Computed values

DFT (PBEsol) run on Y10PN in P2/m, ε_biax = +1% in the (001) plane finished: volume = 28.1 Å³/atom
DFT (PBEsol) run on BaMoPO6 in P312 (remark: not the ground state) finished: elastic constant C44 = 35.52 GPa, largest spin moment on one atom = 0.560 μB, Poisson's ratio (Hill average) = 0.330, longitudinal speed of sound in a polycrystal = 5.946 km/s, transverse speed of sound in a polycrystal = 2.995 km/s, elastic Debye temperature = 419.9 K
MS-PBEl run on V3C4 in Immm finished: volume = 8.1 Å³/atom
r2SCAN+SOC run on Ti3Ru2Au in P4/mmm finished: formation energy = -0.66 eV/atom
AM05 run on HfCr2SiC4 in P3m1 finished: formation energy = 0.24 eV/atom
r2SCAN meta-GGA run on Mg4SSe2Te in P-4m2, +1.6% uniaxial strain along [110], other dimensions held finished: static dielectric constant = 7.0
HSE06 hybrid DFT run on Ni2Cu3Al3 in P-62m finished: theoretical band gap = 0.00 eV
LDA (VWN) run on Sn6O in P-31m finished: density of states within about 0.2 eV of the Fermi level = 0.576 states/eV per atom